Calculated properties

At the AM05 level, Cu7Ge (space group #225) shows a ΔHf of -0.01 eV atom⁻¹.
At the DFT-PBEsol level, Ca2CrN2 (space group C2/m) (remark: without LO-TO splitting) shows a highest-frequency Γ mode without LO–TO splitting of 764 cm^-1.
According to SevenNet-0 (machine-learned potential), ordered Mg0.75Hg0.25O (space group #47) has a ΔHf of -2.00 eV atom⁻¹.
At the r2SCAN+D3(BJ)-ATM level, KI2 (space group #166) shows a cell volume per atom of 53.6 A^3/atom.
According to r2SCAN+SOC, Zr8ZnCdGa2 (space group #89) has a ΔHf of -0.30 eV atom⁻¹.
At the DFT-HSE06 level, MgZnCdBeSe4 (space group #82) (remark: without LO-TO splitting) shows a highest-frequency Γ mode without LO–TO splitting of 473 cm^-1.
At the DFT-r2SCAN level, SrCa2LiN (space group #123) shows a mass density of 2.343 g/cc, an avg. NN distance rNN of 2.736 angstrom, an a-axis length of 4.972 angstrom, a c-axis lattice parameter of 5.410 angstrom and a mean distance between the lithium site and the 12 closest atoms of 3.621 angstrom.
According to DFT-HSE06, HfTaNb7 (space group Cm) has a computed band gap of 0.00 eV.
At the DFT (LDA) level, PbTaNbO6 (space group #8) shows a me* of 1.00 m₀.
According to DFT-PBEsol, InAl3As2Sb2 (space group #160) (-1.5% biaxial strain in the (0001) plane) has a strain energy per atom of 4.787 meV/atom and a mean in-plane normal stress in the tension-positive convention of -1.912 GPa.
According to rVV10, CaN2Cl2 (space group #12) (remark: without LO-TO splitting) has a highest-frequency Γ mode without LO–TO splitting of 2311 cm^-1.
At the MACE-MPA-0 (machine-learned potential) level, WTaNbRu3 (space group #99) shows a B0 of 205 GPa.
According to BEEF-vdW, ZnTe (zinc telluride) (space group #181) (+1.2% biaxial strain in the (11-20) plane) has a lowest optical phonon frequency at Γ (imaginary shown as negative) of -26.96 cm^-1.
At the DFT-r2SCAN level, Ba3Lu4O9 (space group #146) (+2.25% shear strain between [1-100] and [0001]) shows a strain energy per atom of 1.130 meV/atom and a shearing stress (τ) of 0.992 GPa.
At the B3LYP+SOC level, CsRbBr2F2 (space group #107) (at 2 GPa) shows a computed lowest direct bandgap of 3.850 eV.
According to vdW-DF3-opt1, BaAg2Sn3 (space group #191) has a cell volume per atom of 26.4 A^3/atom.
According to r2SCAN+rVV10, Cs2KRbS2 (space group #115) has a me* of 0.36 m₀.
According to PET-OMat-S (machine-learned potential), Zn2AlNO2 (space group #36) has a B0 of 144 GPa.
According to DFT (LDA), Pt2Ge (space group P63/mmc) (on the lattice of Ni2Ge) has an average DOS within approximately ±0.2 eV of the Fermi level of 0.421 states/eV per atom.
At the DFT-PBEsol level, HfFeGa5 (space group #123) (remark: without LO-TO splitting) shows a highest-frequency Γ mode without LO–TO splitting of 303 cm^-1.
According to DFT-HSE06, Nb2P3 (space group #187) has a computed band gap of 0.00 eV.
According to r2SCAN+rVV10, Mn2AuGe (space group #123) has a ΔHf of -0.17 eV atom⁻¹.
According to PET-OMat-S (machine-learned potential), Nb4AlGeC2 (space group #187) has a C44 of 134.2 GPa, a polycrystalline Poisson's ratio ν (Hill average) of 0.252, a polycrystalline longitudinal sound velocity of 6.798 km s⁻¹, a transverse sound velocity vt of the polycrystalline aggregate of 3.916 km s⁻¹ and an elastic Debye temperature θD of 528.2 K.
According to DFT-PBEsol, CuGeP2 (space group #122) (-1% biaxial strain in the (001) plane) has a lowest optical phonon frequency at Γ (imaginary shown as negative) of 97.35 cm^-1.
At the SOGGA11 level, Co5NiPt3 (space group P31m) shows a magnetic moment per atom of 1.15 μ_B/atom.
At the DFT-r2SCAN level, InGaAl2O6 (space group #160) shows a me* of 0.33 m₀.
At the r2SCAN+rVV10 level, NbPd2P2 (space group #164) shows a computed band gap of 0.00 eV.
At the PET-OMAD-S (machine-learned potential) level, Nb2VB4 (space group #71) shows an isotropic shear modulus μ (Hill approximation) of 186.8 GPa, a Hill-averaged Young's modulus of 447.3 GPa, a polycrystalline Poisson's ratio ν (Hill average) of 0.197, a polycrystalline longitudinal sound velocity of 8.531 km s⁻¹, a transverse sound velocity vt of the polycrystalline aggregate of 5.239 km s⁻¹ and an elastic Debye temperature θD of 805.6 K.
According to DFT-r2SCAN, VRhIn (space group P4/nmm) has a cell volume per atom of 16.4 A^3/atom.
According to MACE-MPA-0 (machine-learned potential), Ba2AlNbO6 (barium aluminum niobate) (space group #225) (+3% uniaxial strain along [111], other dimensions held) has a strain energy per atom of 10.84 meV/atom and a σ (uniaxial, tension positive) of 8.518 GPa.
At the SevenNet-l3i5 (machine-learned potential) level, Cs2TaOBrCl4 (space group I4mm) shows a ΔHf of -1.88 eV atom⁻¹.
At the DFT (LDA) level, MgZrIrTl (space group #216) shows a lowest optical phonon frequency at Γ (imaginary shown as negative) of 121.9 cm^-1 and an optical birefringence (extraordinary minus ordinary) of 0.000.